tantalum hemicarbide in P3̄m1, V_C–Cl complex, Cl coordinated by 6 Ta by r2SCAN meta-GGA → Bader charge of Cl -1.17 e, Bader volume of Cl 14.2 Å³
an S vacancy with added H near the interface of amorphous HfO2 on monolayer WS2, 1.5 Å into the monolayer WS2 from interface 1 by HSE06+D3(BJ) (remark: one site in one model; the passivant doesn't stay bonded at the defect; its depth differs with its charge) → net spin moment (charge state -1) 0.00 μB, length of the H atom's shortest bond, to O (charge state -1) 0.973 Å, intrinsic atomic orbital (IAO) charge of the H atom (charge state -1) 0.36 e
clean Ni(111), ordered monolayer of the sulfonic acid C4H10O3S (R-SO3H → RSO3* + ½ H2, R = butyl), molecules packed at 4.81 per nm², 1 to a cell by rev-vdW-DF2 (remark: not checked against measurements; uncertain by about 0.2 μB) → change in the ferromagnetic slab's spin moment on coating 0.2 μB per molecule
unsupported 6-cation-layer ZrO₂ (1̄11) slab cleaved from the monoclinic P21/c phase, Gd-doped in the first subsurface cation layer, 2 Gd on Zr sites and 1 oxygen vacancy per 44 Å², unpassivated by PBEsol on r2SCAN+rVV10 geometries (remark: the same calculation in r2SCAN+rVV10 missed its lab check; includes a move of the O vacancy to the surface) → segregation energy from the film's middle (negative if favorable) -0.518 eV per Gd
F_Se in free-standing monolayer 2H-WSe₂ under 2% biaxial tensile strain by HSE06 hybrid DFT (remark: not checked against measurements) → formation energy when neutral (from F2 gas and solid Se) -0.04 eV
amorphous In-Zn mixed oxide with a molar In-to-Zn ratio of 1:1, O atom (neighbours In at 2.05 Å (which has 5 O), In at 2.09 Å (5 O), In at 2.21 Å (6 O)), sample 7, generated by quenching, no defect introduced, smeared by 1 eV, energy axis anchored to the peak position measured for ZnO by LAK with a full core hole on r2SCAN geometries (remark: not checked against measurements; a learned potential made the glass) → peak cross-section of the O K-edge absorption (1st of 4 peaks) 0.78 Mb, peak cross-section of the O K-edge absorption (2nd of 4 peaks) 0.66 Mb, peak cross-section of the O K-edge absorption (3rd of 4 peaks) 0.59 Mb, peak cross-section of the O K-edge absorption (4th of 4 peaks) 0.42 Mb
h-boron nitride in P6₃/mmc, Si–Be defect pair (Si_{B}–Be_{B}), at the measured lattice, charge +1, spin 1/2, about C1 symmetry, nucleus: B with 3 N at 1.43 to 1.45 Å, 1.45 Å from the atom with the most spin by DD-PBE0 on HSE06 geometries → isotropic ¹¹B hyperfine coupling a -20.3 MHz, axial ¹¹B hyperfine coupling b (A∥ = a + 2b) 3.26 MHz, quadrupole coupling eQVzz/h of ¹¹B 3.69 MHz, net spin on the atom (in its Voronoi cell) -0.018 electrons
Al,P-codoped polar orthorhombic Hf₀.₅Zr₀.₅O₂ (Pca2₁) with 3.12% Al and 3.12% P on the cation sites, at zero stress, single quasirandom Hf₁₅Zr₁₅AlPO₆₄ supercell without domain walls, tensor axes: 1 long axis, 3 along P (P = 0 in fluorite) by DFT-LDA (remark: not checked against measurements) → piezoelectric constant e33 -1.41 C/m², piezoelectric constant e31 -1.11 C/m², piezoelectric constant e32 -1.33 C/m², piezoelectric constant e15 -0.16 C/m², piezoelectric constant e24 0.71 C/m²
InGaZnO₄ in a low-density amorphous state at 5.24 g/cm³, O atom (of those within 4 Å) whose 1s level changes most at an O vacancy (charge +2) by LAK with a full core hole on r2SCAN geometries (remark: such values missed their lab check; a learned potential made the glass; some sites aren't minima in HSE06; most sites include a lasting rearrangement of the glass) → shift of the centroid of the O K-edge absorption (relative to the same atom without the defect, mean over the 3 sites where it's bonded to 2 In, 1 Ga and 1 Zn) -0.27 eV, shift of the centroid of the O K-edge absorption (relative to the same atom without the defect, mean over the 4 sites where it's bonded to 2 In and 1 Zn) -0.17 eV, shift of the centroid of the O K-edge absorption (relative to the same atom without the defect, mean over the 3 sites where it's bonded to 2 In and 2 Zn) -0.16 eV, shift of the centroid of the O K-edge absorption (relative to the same atom without the defect, mean over the 5 sites where it's bonded to 1 In, 1 Ga and 1 Zn) -0.19 eV
gaseous MoCp(OMe), name: (cyclopentadienyl)(methoxo)molybdenum by binary-encounter-Bethe (BEB) theory on G0W0 levels//ωB97X-D3(BJ) (remark: not checked against measurements) → peak total electron-impact ionization cross section 24.6 Å², electron energy at the peak of the ionization cross section 70 eV
diffusion of the pair of substitutional O and a vacancy on N sites along the Σ5 (210)[001] symmetric tilt grain boundary in rock-salt TiN by r2SCAN meta-GGA (remark: not checked against measurements) → migration barrier (along [001]) 2.42 eV, migration barrier (along [1-20]) 2.89 eV, migration barrier in the easiest direction minus the bulk's -0.99 eV, migration barrier in the easiest direction minus the bulk's, plus the segregation energy -1.30 eV
α-gallium(III) nitride, Mn–Be defect pair (Mn_{Ga}–Be_{Ga}), charge +1, spin 1, about Cs symmetry, nucleus: Ga with 4 N at 1.92 to 2.02 Å, 3.16 Å from the atom with the most spin, mean of 2 alike by DD-PBE0 on HSE06 geometries (remark: the isotropic part lacks core polarization) → isotropic ⁶⁹Ga hyperfine coupling a 33.6 MHz, axial ⁶⁹Ga hyperfine coupling b (A∥ = a + 2b) 2.16 MHz
the reaction SiFCH3* → SiCH3* + F* on Co/Si-terminated CoSi2(110) by r2SCAN+rVV10//rev-vdW-DF2 (remark: not checked against measurements) → reaction energy (each species adsorbed separately) -0.34 eV
gaseous SbCl2(NHtBu), name: (tert-butylamido)dichloroantimony by binary-encounter-Bethe (BEB) theory on Hartree-Fock orbitals with an ωB97M-V threshold (remark: this method missed its lab check) → peak total electron-impact ionization cross section 22.5 Å²
reaction of HBr with Al(OH)₂(NH₂)(H₂O) in water to give NH₃ and AlBr(OH)₂(H₂O), 1 M undissociated species in pure water, implicit solvent only by r2SCAN-D4/SMD//B3LYP-D4 (remark: checked against only a few measurements) → Gibbs energy of reaction at 25 °C -9.6 kJ/mol
Si at the [11̄0] Σ11 (332) symmetric tilt grain boundary in bcc W, 1 solute atom per 0.94 nm² by r2SCAN meta-GGA (remark: not checked against measurements) → free-surface segregation energy from a substitutional site in bulk W (negative if bound) (solute at its most stable site on either fracture surface) -2.37 eV